First-principles data

NbSi₂(0001)/In₄Se₃(010)
functional: r2SCAN+rVV10 with HSE06 band edges
remark: this method failed a lab check: a barrier's change between two metals on one substrate
n-type Schottky barrier height: -0.0101 eV
p-type Schottky barrier height: 0.633 eV

Fm-3m Ca(111) on R-3m MgCN2(01-12)
functional: r2SCAN+rVV10 with HSE06 band edges
remark: this method failed a lab check: a barrier's change between two metals on one substrate
n-type Schottky barrier height: 1.15 eV
p-type Schottky barrier height: 3.88 eV